With HSE12s, we obtain for Ga19Al2Cu3Ba6 [#1] (close pair) (remark: doubtful) a mean density of states in a window of roughly ±0.4 eV centred on E_F of 0.299 states/eV per atom.
With DFT-HSE06, we obtain for the (110) facet of ordered Hg0.5Zn0.5Te [#122] (6.7 Å film) a calculated band gap E_g of 1.9 eV.
Calculations on Zn2PdTa [#123] with DFT-PBEsol yield a formation energy from the elements of -0.2 eV atom⁻¹.
With DFT-PBEsol, we obtain for a neutral Co vacancy in Co4VHf [#216] (24-atom cell) a mean density of states in a window of roughly ±0.4 eV centred on E_F of 1.531 states/eV per atom.
With r²SCAN+SOC, we obtain for the (10-10) facet of Pd7Pt2 [#189] (13.1 Å film) (remark: doubtful: it includes the strain energy of another functional's geometry) a surface energy per unit area of 1.6 J m⁻².
With HISS, we obtain for Ag2Cr2SbS6 [#12] a calculated largest gap near E_F of 0.696 eV, a calculated E_LUMO − E_HOMO of 0.696 eV and a maximum local spin moment of 2.929 μB.
Calculations on a 2D form of ordered W0.5Mo0.5S2 with DFT-PBEsol yield an electron affinity of 4.0 eV.
Calculations on a neutral Ag vacancy in Al2AgTi [#119] (36-atom cell) with DFT-PBEsol yield a mean density of states in a window of roughly ±0.4 eV centred on E_F of 0.820 states/eV per atom.
With HSE06+D3(BJ), we obtain for Nb2MoVS8 [Pmm2] a mean density of states in a window of roughly ±0.4 eV centred on E_F of 0.150 states/eV per atom, an electron spin polarization in an energy window around E_F of -8.16 % and a maximum local spin moment of 1.417 μB.
With DFT-r2SCAN, we obtain for the (110) facet of ordered LaIn0.5Ga0.5 [#123] (10.7 Å film) a work function φ of 2.9 eV.
Calculations on Al4La3Ge2 [#12] with DFT-PBEsol yield an atomic volume of 23 Å³ per atom.
With DFT-r2SCAN, we obtain for ordered ZnGeTe0.25Se0.75 [#156] an atomic volume of 20 Å³ per atom.